Computed values

r2SCAN+rVV10 gives CsCdAsBr6 (P312) an absolute value of the nuclear quadrupole coupling constant of bromine of 184 MHz and a highest NQR transition frequency for Br of 105 MHz. HSE06 predicts that Cd2(AsO4)F (C2/c) has a calculated band gap of 3.7 eV. r²SCAN predicts that HgCd2F6 (P4_2/mnm) has a distance between the nearest cadmium and fluorine atoms of 2.21 Å and a distance between the nearest mercury and fluorine atoms of 2.27 Å. r²SCAN predicts that ordered Zr0.5Ti2.5N2 (C2/m) has an ε′(633 nm) of -2.7 and an optical dielectric constant (imaginary part, 633 nm) of 19. r2SCAN+rVV10 predicts that C24H24O18Yb2 (P-1) has an electron DOS effective mass of 21 mₑ, a conduction band effective density of states N_c at room temperature of 2.4e+21 cm⁻³, a splitting between the lowest CB and the next like-spin CB of 0.00 eV, an energy separation to the opposite-spin conduction band minimum of 2.54 eV, a hole effective mass of 3.5 mₑ and an in-plane hole effective mass of 4.1 mₑ. r²SCAN predicts that Ca2BN2F (Pnma) has a G-modulus of 31.3 GPa, a Young's modulus of 83.6 GPa, a Poisson's ratio of 0.33, a calculated density of 2.76 g/cc, a hydrostatic bulk modulus of 84.2 GPa and a Ranganathan–Ostoja-Starzewski anisotropy index of 1.2. When it is measured, the density is 2.745 g/cm³ (orthorhombic, from X-ray cell). r²SCAN predicts that V4Rh3Pt (Pmma) has a net spin moment of 0.0 μB per atom. r²SCAN predicts that Ir3Zn4 (P6_3/m) has a σ_abs/V for a small spherical nanoparticle in water at λ = 400–700 nm of 13 μm²/μm³ and a σ_abs/V for a small spherical nanoparticle in water at λ = 700–1350 nm of 4.1 μm²/μm³. r²SCAN predicts that FeNi6Pt5 (Immm) has a G-modulus of 86.3 GPa, a Young's modulus of 230 GPa, a Poisson's ratio of 0.33, a calculated density of 14.9 g/cc, a hydrostatic bulk modulus of 225 GPa and a Ranganathan–Ostoja-Starzewski anisotropy index of 0.54. r²SCAN predicts that EuMgCd (P-62m) has an ω_p of 3.13 eV, an rms electron group velocity at E_F of 3.47 ×10⁵ m/s, an interconnect figure of merit ρλ of 19.8 ×10⁻¹⁶ Ω m², a minimum plasma energy ħω_p of 2.71 eV, an ω_p,max of 3.84 eV and a best-axis ρλ of 13.4 ×10⁻¹⁶ Ω m². r2SCAN+rVV10 predicts that Hg3Tl4S2 (C2/m) has a R(450 nm) of 50 %, a R(550 nm) of 46 %, a R(633 nm) of 46 % and a R(650 nm) of 45 %. r²SCAN predicts that VPd6Te (P4/mmm) has a DOS at E_F of 0.74 per eV per atom. r²SCAN predicts that NaPbClF2 (Cmcm) has an effective electron mass in the c direction of 0.60 mₑ, an electron effective mass m_e* along the a direction of 0.79 mₑ and an electron effective mass along b of 1.8 mₑ. r2SCAN+rVV10 gives Hg2SnS2Br2 (P21/c) an effective electron mass at 10° to the a* axis of 0.32 mₑ, an electron effective mass along b of 1.1 mₑ and an effective mass m_n* for electrons 10° away from the c axis of 1.6 mₑ. r2SCAN+SOC gives Mg2Co3Si (R-3m) a magnetocrystalline anisotropy constant of 1.46 MJ/m³ and an anisotropy energy E_ani of 0.24 meV per magnetic atom. r²SCAN gives YAl3C3 (P63/mmc) an electron effective mass in the ab plane of 0.27 mₑ and an effective electron mass in the c direction of 0.60 mₑ.